First-principles data

Q: What does r2SCAN give for an O atom (bonded to 2 Ga and 1 Zn; 2.78 Å from the defect) at an O vacancy holding two H (charge +2; as one H on metal and a hydroxyl; the missing O was bonded to 2 Ga and 1 Zn; nearest metals Ga at 1.8 Å, Ga at 1.9 Å, Zn at 2.5 Å, Zn at 3.9 Å and Ga at 3.9 Å) in InGaZnO4 (amorphous) (remark: not checked against measurements; a learned potential made the glass; without the cell's charged background, about 0.2 eV higher per unit of positive charge; with the core hole its sign may differ)?
A: The initial-state oxygen 1s core-electron binding energy minus its mean value in the film without defects is 0.24 eV and the initial-state O 1s core-level shift (CLS) from the same atom's binding energy in the pristine structure is 0.20 eV.

Q: What does RPBE//rev-vdW-DF2 give for the isomerization of adsorbed cyclo[BBB] to adsorbed open-chain BBB on the (211) surface of rhodium (remark: not checked against measurements; the surface itself rearranges)?
A: The ΔE_rxn (species adsorbed separately) is -1.11 eV.

Q: What does B2GP-PLYP-D3(BJ)//ωB97X-D3(BJ) give for the electron-impact fragmentation of Ta(CF3)Cl4 gas into a rearranged Ta(CF3)Cl3⁺ cation and the atomic anion Cl⁻ (remark: not checked against measurements)?
A: The thermodynamic energy threshold E_thr at 0 K is 6.92 eV.

Q: What does HSE06 on r²SCAN geometries give for an In atom (neighbours O at 2.06, 2.11, 2.13, 2.18 and 2.22 Å; nearest metal Zn at 2.99 Å; 3.53 Å from the defect) at an O vacancy (charge +1; the missing O was bonded to 3 In and 1 Zn; nearest metals In at 2.3 Å, Zn at 2.5 Å, In at 2.5 Å, In at 2.6 Å and In at 3.0 Å) in amorphous In-Ga-Zn oxide (In:Ga:Zn = 1:3:6) (remark: a learned potential made the glass; it may ionize in a larger cell; this form is never the stable one in HSE06)?
A: The s-projected atomic spin population (PAW sphere) is 0.004 electrons, the p contribution to the atom's net spin in its projector augmented-wave (PAW) sphere is 0.000 electrons and the d-orbital spin population in the atom's PAW sphere is 0.000 electrons.

Task: estimate the RPBE//rev-vdW-DF2 result for splitting of surface-bound SiHOC(CH3)(CHC(CH3)(O)) into acac* and SiH* on the Ni/Si-terminated (111) facet of NiSi (acac: acetylacetonate) (remark: not checked against measurements).
Answer: ΔE_rxn (species adsorbed separately) -0.66 eV

Q: What does rev-vdW-DF2 give for Mo(C2H4)Br3 on Mo(110) (remark: some starts fell apart, so it may be short-lived)?
A: The adsorbate C–C bond length is 1.51 Å and the r(C–H) within the adsorbate is 1.14 Å.

Task: estimate the optB88-vdW//rev-vdW-DF2 result for CH3 adsorbed on Al-terminated θ-CuAl2(001) precovered with 2.2 acac per nm² (1.83 nm² cell, acac: acetylacetonate) (remark: the same calculation in rev-vdW-DF2 missed its lab check on clean surfaces; the surface itself rearranges; the layer rearranges into a higher form than its reference, and a lower one may exist; the layer has a lower arrangement that the search missed; the clean surface's cell may differ in width).
Answer: ΔE_ads relative to the clean surface (positive = weaker adsorption) 0.00 eV

Q: What does r²SCAN+rVV10//rev-vdW-DF2 give for the reaction IrCp(CO)2* → IrCp(CO)* + CO* on Ir(111) (remark: the same calculation in rev-vdW-DF2 missed its lab check)?
A: The ETS − EIS, with the adsorbed reactant as initial state is 0.30 eV and the transition-state level on the energy profile, with the gas-phase reactant as zero is -3.79 eV.

Q: What does r²SCAN-D4//ωB97X-D3(BJ) give for the gas-phase dissociation ZnMePh → ZnPh + CH3 (remark: not checked against measurements)?
A: The ΔE_diss(0 K) is 2.93 eV.

Task: estimate the r²SCAN on PBEsol geometries result for Si solute substituting for Nb at the edge dislocation with Burgers vector 1/2⟨111⟩ in Nb (niobium) (Im-3m, #229) (dislocation with b = 1/2⟨111⟩ lying along ⟨112⟩ in the (110) slip plane, defect–image distance 8.0 Å along the line) (remark: this method missed its lab check in other metals).
Answer: Eb to the dislocation, positive if attractive 0.75 eV

Task: estimate the r2SCAN result for a magnesium-on-silicon substitution paired with a carbon vacancy in 4H-silicon carbide (hk configuration, C(h) and Si(k) sites, total magnetic moment 0 μ_B for q = 0 and 1 μ_B for q = -1) (remark: such values missed their lab check).
Answer: relaxation energy in charge state 0, from the equilibrium geometry of charge state -1 0.44 eV, Huang–Rhys factor S for relaxation in charge state 0 from the geometry of charge state -1 9.2, effective vibrational quantum ħΩ at charge 0 along the generalized coordinate Q between charge states 0 and -1 42 meV, relaxation energy in charge state -1, from the equilibrium geometry of charge state 0 0.40 eV, Huang–Rhys factor S for relaxation in charge state -1 from the geometry of charge state 0 8.6 and effective vibrational quantum ħΩ at charge -1 along the generalized coordinate Q between charge states 0 and -1 40 meV

Q: What does ωB97X-D3(BJ) give for gaseous V(OH)2 (name: dihydroxovanadium)?
A: The r(V-O) (center to ligand) is 1.788 Å and the O-V-O bond angle is 179 °.

Q: What does a mean-field microkinetic model on optB88-vdW//rev-vdW-DF2 (worse than guessing on published processes) give for thermal ALD of IrAl on Al/Ir-terminated IrAl(110) from Ir(CH2CHCH2)3, then Al(N(CH3)2)3, then H2 (doses: 10 Pa for 2 s then 100 Pa for 10 s then 100 Pa for 10 s, with 5 s purges) (remark: this model missed its lab check; the model has no sink for the precursor's carbon, so any that stays limits growth)?
A: The bottom of the ALD process temperature window, scan of 50–400 °C is 250 °C.

Task: estimate the r²SCAN+rVV10 result for titanium-doped Hf0.5Zr0.5O2 in the polar Pca2_1 phase, Ti on 12.5% of cation sites (σ = 0, Hf14Zr14Ti4O64 SQS (one configuration), homogeneous P reversal through P4_2/nmc) (remark: the tetragonal structure is distorted).
Answer: saddle-point volume per cation site 33.29 Å³ and calculated electronic band gap (at the transition state) 3.41 eV

Q: What does r²SCAN+rVV10 give for the reaction PH2C(CH3)3(g) → PHC(CH3)3* + H* (dissociative adsorption; PHC(CH3)3 goes to the In atom and H to the P atom) at two bonded surface atoms (bare In and bare P) on clean (110) surface of InP (slab area 1.47 nm² per cell) (remark: this method missed its lab check on barriers)?
A: The activation energy from the adsorbed state is 1.33 eV, the ΔETS (vs. separated reactants) is 0.16 eV and the backward energy barrier is 1.04 eV.

Q: What does ωB97M-V//ωB97X-D3(BJ) give for the gas-phase dissociation acnac⁺ (rearranged) → CH3CCHC(O)CH3⁺ + NMe (parent molecule: the neutral radical of the 4-methylamino-3-penten-2-onato ligand) (remark: not checked against measurements)?
A: The E_diss at 0 K is 5.45 eV.

Q: What does r²SCAN+rVV10 give for tetragonal (P42/nmc) Hf0.5Zr0.5O2 co-doped with Gd on 12.5% and Si on 6.25% of the cation sites, with compensating vacancies on 3.12% of the O sites (unstressed, disorder represented by a single Hf13Zr13Gd4Si2O62 quasirandom cell) (remark: the tetragonal cell is distorted, and is tetragonal only on average)?
A: The crystal volume per cation-sublattice site is 33.60 Å³.

Q: What does RPBE on rescaled r²SCAN geometries give for a freestanding 1.12 nm (111) film of RhAl (rhodium aluminide) (Pm-3m, #221) (13 atomic planes thick, aluminum outermost on each side) (remark: this method missed its lab check on elements' work functions)?
A: The work function is 4.44 eV.

Q: What does scalar-relativistic MP2 give for the germanium–antimony neutral-atom pair in isolation (head-on impact, CM-frame energies, lowest electronic state obtained) (remark: not checked against measurements)?
A: The distance of closest approach r0 at E = 1 eV is 1.869 Å, the distance of closest approach r0 at E = 3 eV is 1.782 Å, the distance of closest approach r0 at E = 10 eV is 1.614 Å, the distance of closest approach r0 at E = 30 eV is 1.394 Å, the distance of closest approach r0 at E = 100 eV is 1.125 Å and the distance of closest approach r0 at E = 300 eV is 0.895 Å.

Q: What does r²SCAN+rVV10 give for the reaction Si-N + H2 → Si-H + H-N of one molecule with one Si-N bond in amorphous silicon nitride with excess silicon and 13 at.% incorporated H (SiN:H, simulated as Si52N56H16) (at one 1.79 Å bond picked as typical, with the attacked Si bonded to 1 H, 2 N and 1 Si, and the leaving N to 3 Si at angles of 108° and 115° to the bond, before the molecule comes) (remark: the glass is a bond-switching model)?
A: The Bader charge on the attacked Si atom is 2.06 e and the Bader charge of the leaving nitrogen is -2.29 e.

Task: estimate the HISS result for Cl on O's site in amorphous In-Ga-Zn oxide (In:Ga:Zn = 4:1:1) (at an O site originally bonded to Zn at 1.96 Å, In at 2.09 Å, In at 2.14 Å, In at 2.20 Å, Fermi level at the conduction band minimum, against ½Cl2 and ½O2) (remark: a learned potential made the glass; not checked against measurements; one site in one model; the ion has left its site, so it's more like an interstitial near a neutral vacancy; includes a lasting rearrangement of the glass).
Answer: E_f (q = -1) 3.16 eV

Q: What does r²SCAN+rVV10 give for a parallel bilayer of boron phosphide on WS2 in AbA Bc stacking (anion positions in capital letters, lowest plane first, strained to remove the lattice mismatch) (remark: not checked against measurements)?
A: The VBM at K relative to the vacuum level above is -5.318 eV, the VBM weight on layer 1 from the bottom is 2 %, the VBM weight on layer 2 from the bottom is 98 %, the E_CBM at K w.r.t. the vacuum above the top surface is -4.290 eV, the layer-resolved CBM weight (layer 1, numbered bottom to top) is 6 % and the layer-resolved CBM weight (layer 2, numbered bottom to top) is 94 %.

Q: What does r²SCAN-D4//ωB97X-D3(BJ) give for gaseous Y(NH2)3 (name: triamidoyttrium) (remark: not checked against measurements)?
A: The vertical ionization potential is 7.74 eV, the adiabatic IE is 7.63 eV, the AEA is 0.30 eV and the vertical detachment energy of the anion is 0.54 eV.

Task: estimate the PBEsol + Kubo-Greenwood result for Al2Lu in the amorphous state (rapidly cooled from the melt, vibrations excluded) (remark: the same calculation in r2SCAN missed its lab check on glasses; a learned potential made the glass).
Answer: residual resistivity 132 μΩ cm

Task: estimate the a mean-field microkinetic model on RPBE//rev-vdW-DF2 (worse than guessing on published processes) result for ABC-type thermal ALD of PtSi (A = Pt(CH3)2(CO)2, B = SiCl4, C = H2) on Si-terminated PtSi(011) (cell axes b < a < c) (doses: 10 Pa for 2 s then 100 Pa for 10 s then 100 Pa for 10 s, with 5 s purges) (remark: this model missed its lab check; growth from the precursor alone may be false; the model has no sink for the precursor's carbon, so any that stays limits growth; saturation is unsure, as dense layers rebuild the surface; no growth of PtSi, with solid C favoured; that may be false, as this functional puts deposition too far uphill).
Answer: net growth per cycle (GPC) of Pt at 100 °C 0.00 atoms/nm², net growth per cycle (GPC) of Si at 100 °C 0.00 atoms/nm², net growth per cycle (GPC) of Pt at 200 °C 0.00 atoms/nm² and net growth per cycle (GPC) of Si at 200 °C 0.00 atoms/nm²

Task: estimate the optB88-vdW//r²SCAN+rVV10 result for tricarbonyl(trimethylenemethane)ruthenium adsorbed on a full inhibitor layer of aniline (bound by aniline → C6H6N* + H*; 1.4 per nm²) on amorphous SiO2 dried to 1.4 free OH per nm², with strained Si atoms exposed (simulation cell cross-section 1.45 nm²) (remark: not checked against measurements; one patch of a glass that a learned potential made; the slab has a lower form).
Answer: molecular adsorption energy (negative if bound) -0.86 eV

Task: estimate the PBEsol ΔSCF on r²SCAN+rVV10 geometries result for a C atom (in C6H15NSi; bonded to H, N and 2 C; one of 2 alike) of reacted SiH3(NiPr2) (split into C6H15NSi (on Al and Ru) and 2 × H (on Ru)) on pristine RuAl (110) facet (surface concentration Γ = 1.00 nm⁻²) (remark: not checked against measurements; other products may be lower).
Answer: core-level C 1s binding-energy shift (relative to C bonded to H, N and 2 C in gaseous SiH3(NiPr2), after adding the adsorbate-free surface's work function) -1.04 eV

Task: estimate the r²SCAN+rVV10 result for antipolar orthorhombic (Pbca) Hf0.5Zr0.5O2 with Al on 6.25% of the cation sites, compensating vacancies on 1.56% of the O sites and uncompensated vacancies on 3.12% of the O sites (stress-free, one quasi-random Hf15Zr15Al2O61 cell).
Answer: effective CN of O 3.3 and mean bond distance of O to its bonded neighbours 2.114 Å

Q: What does rev-vdW-DF2 give for the band of the antisymmetric C-H stretch of CH2 bonded to C and S (mixed with the antisymmetric C-H stretch of CH3 bonded to C; one mode per cell) at the reacting site after the step EtSH → SEt* + H* (EtSH dissociates at a bond to H) on bare Cu(111) surface (supercell cross-section 0.9 nm²) (remark: such values missed their lab check in r2SCAN+rVV10; the product may have lower forms)?
A: The ω_harm is 2991 1/cm.

Task: estimate the B2GP-PLYP-D3(BJ)//ωB97X-D3(BJ) result for gaseous TeOBr (name: bromooxotellurium) (remark: not checked against measurements; a ground state's spin is unsure).
Answer: AEA 2.29 eV and vertical detachment energy of the anion 2.41 eV

Q: What does r2SCAN give for gold-on-aluminum-site plus aluminum monovacancy pair in AuAl2 (purple plague) (Fm-3m, #225) (remark: not checked against measurements)?
A: The Eb (Al vacancy and Au on Al's site, energy cost of separating the pair) is 0.05 eV.

Q: What does HSE06 give for interstitial H next to interstitial H in CaF2 (Fm-3m) (in its lowest form at each charge) (remark: not checked against measurements)?
A: The Ω_rel at q = 0 is 5.2 Å³, the strain derivative of the formation energy in charge state 0 under tensile biaxial strain in the (001) plane is -40 meV/%, the lowest slope of formation energy vs. tensile strain among defect orientations, uniaxial stress along [110], charge 0 is -15 meV/% and the dE_f/dε for uniaxial stress ∥ [110] (ε > 0 in tension, q = 0, max. over orientations) is -6 meV/%.